DFT results

Calculations on monoclinic cadmium mercury zinc sulfide (CdHgZn2S4) (Cm) with PBEsol yield an electron band mass of 0.10 m_0.
Calculations on WMoTe4 (P-6m2) (at 6 GPa) with LDA yield an electron band mass of 0.36 m_0.
Calculations on KNaZn2F6 (Fm-3m) (+3% uniaxial strain along [001], other dimensions held) with PW91 yield an electron band mass of 0.46 m_0.
With PBE+D3, we obtain for anatase-type SnO2 (I41/amd) (+2.4% biaxial strain in the (001) plane) an electron band mass of 0.24 m_0. Experiment gives unstrained SnO2 (P42/mnm) an electron mass of 0.3 m_e (density-of-states).
Calculations on tetragonal tantalum niobium vanadium oxide (TaNbV2O10) (P4) with PBE (remark: doubtful) yield an electron band mass of 0.94 m_0.
With PBE, we obtain for orthorhombic tin zirconium titanium oxide (Sn2ZrTiO6) (Pmm2) (remark: doubtful) an electron band mass of 0.34 m_0.
With PBEsol, we obtain for rhombohedral manganese hafnium oxide (MnHfO3) (R3c) (remark: not the ground state; doubtful) an electron band mass of 2.73 m_0.
With PBE, we obtain for monoclinic Ge3Si3N8 (C2) (+1% uniaxial strain along [100]) an electron band mass of 0.34 m_0.
Calculations on monoclinic Bi3SbTe6 (Pm) (-1.2% uniaxial strain along [100]) with rev-vdW-DF2 (remark: doubtful: the gap is so narrow that the bands may be inverted) yield an electron band mass of 0.08 m_0.
Calculations on trigonal Se (P3_121) (+1.5% biaxial strain in the (0001) plane) with PBE+D3(BJ) yield an electron band mass of 0.12 m_0.
With r²SCAN, we obtain for monoclinic lutetium indium niobium oxide (Lu4InNbO10) (Cc) an electron band mass of 0.51 m_0.
With r2SCAN+D4, we obtain for a two-dimensional structure of indium sulfide (InS) an electron band mass of 0.26 m_0.